Computed values

Compound; Space group; Method; Remark; Result
Cd3BeTe4; I-42m; r²SCAN; signs depend on the cell's orientation; second-harmonic coefficient (d14) -45.6 pm/V
InNb3(PO4)6; R3; r²SCAN; signs depend on the cell's orientation; "second-harmonic coefficient (d33) -2.18 pm/V; second-harmonic coefficient (d11) -1.46 pm/V; second-harmonic coefficient (d22) 1.03 pm/V; second-harmonic coefficient (d31) 0.73 pm/V"
InP4N7; Pmn21; r²SCAN; signs depend on the cell's orientation; "second-harmonic coefficient (d31) -7.25 pm/V; second-harmonic coefficient (d33) 4.10 pm/V; second-harmonic coefficient (d32) -1.99 pm/V"
SrCaSeS; R3m; r²SCAN; signs depend on the cell's orientation; "second-harmonic coefficient (d33) 0.13 pm/V; second-harmonic coefficient (d22) -0.11 pm/V; second-harmonic coefficient (d31) 0.08 pm/V"